Calculated properties

Within DFT-r2SCAN, GaRuCo4 (001) (C2/m, no. 12) is found to have a specific surface energy of 2.07 J/m2.

tetragonal GeO2 (110) was studied in DFT-r2SCAN, where its VBM depth below vacuum (semi-local functional) equals 8.44 eV and its electron affinity χ from a semilocal functional equals 5.93 eV.

Ti2In2O7 (Fd-3m, no. 227) was studied in DFT-r2SCAN, where its E_f equals -2.56 eV/atom.

Within r2SCAN+rVV10, Cu15Mg8Ge8MoTe32 (I-4, no. 82) is found to have an average volume per atom of 28.3 A^3/atom.

Rb12O3Br5 (P-62m) was studied in r2SCAN+rVV10, for its lowest face, where its surface energy γ equals 0.18 J/m2 and its Φ equals 2.10 eV.

Li2CaO2 (P-3m1) was studied in DFT-r2SCAN, where its ρ_calc equals 2.74 g/cc, its E_compound − E_competing phases equals 26 meV per atom and its atomization energy per atom equals 4.63 eV/atom.

AuSrBaSi3 (Fmmm, no. 69) was studied in DFT-r2SCAN, where its modulus of rigidity equals 47 GPa and its elastic modulus equals 115 GPa.

The (11-1) surface of Cd2Si2SbAs3 (C2) was studied in r2SCAN+rVV10, where its specific surface energy equals 0.70 J/m2.